First-principles data

Task: estimate the EAM (force field) result for hexagonal Pd-Fe compound PdFe2 in P63/mmc.
Answer: min. optical phonon freq. at Γ (imag. as negative) -118.4 cm-1

Task: estimate the LDA result for orthorhombic gold fluoride (AuF2) in Pbca (remark: doubtful).
Answer: E_f -0.95 eV/atom

Task: estimate the GW (G0W0@LDA) result for trigonal Cd3SSe2 in P3m1.
Answer: calculated smallest valence-to-conduction band gap at the same k-point 1.000 eV

Q: What does PET-OMat-S (machine-learned potential) give for BaY2MnO5 in Immm (+1.6% uniaxial strain along [100])?
A: The E(ε) − E(0) is 1.936 meV atom⁻¹ and the tension-positive uniaxial stress is 2.550 GPa.